Simulation summary

1. monoclinic hafnium oxide, tungsten–vacancy complex (W_Hf–Vac_O), charge -2, spin 1, on the O site with 3 Hf at a mean 2.08 Å, about C1 symmetry, nucleus: Hf with 6 O at 2.07 to 2.40 Å and 1 W at 2.77 Å, 2.77 Å from the atom with the most spin: r2SCAN on HSE06 geometries (remark: hardly checked against measurements for such a metal; the ground state is unsure; the isotropic part lacks core polarization) A_iso(¹⁷⁷Hf) -8.76 MHz, axial part (A∥ − A_iso)/2 of the ¹⁷⁷Hf hyperfine tensor 2.19 MHz